vdW-DF-cx gives Sn4SeS3Te4 (#8) (+2.4% shear strain between [010] and [100]) a calculated band gap of 0.00 eV.
r²SCAN predicts that Cu2AgInTiSe4 (#111) has a calculated band gap of 1.25 eV.